Calculated properties

HSE06 run on Ga3NP2 (I-4m2, #119), (1 0 0) surface, t_film = 3.6 Å finished: computed band-gap energy = 2.02 eV
HSE06 run on Ba3Y2O6 (I4/mmm, #139), (1 0 1) surface, t_film = 12.8 Å finished: computed band-gap energy = 3.77 eV
GW (G₀W₀@r2SCAN) run on HRhS2 (Pmn21) finished: computed band-gap energy = 1.24 eV
LDA run on Hf6InN (R-3, #148), (11-20) surface, t_film = 12.6 Å finished: computed band-gap energy = 0.00 eV
PBEsol run on ScTiNi (P-62m), (10-10) surface, 14.5 Å film finished: computed band-gap energy = 0.00 eV
r2SCAN+SOC run on ordered Ge2.5Si1.5C (Imm2, #44), (0 1 0) surface, t_film = 3.6 Å finished: computed band-gap energy = 0.00 eV
optPBE-vdW run on W3GaAl3Ge2 (C2, #5) finished: computed band-gap energy = 0.00 eV
PBEsol+DMFT run on CoNi2InSb (P-6m2, #187), (11-20) surface, t_film = 6.2 Å finished: computed band-gap energy = 0.00 eV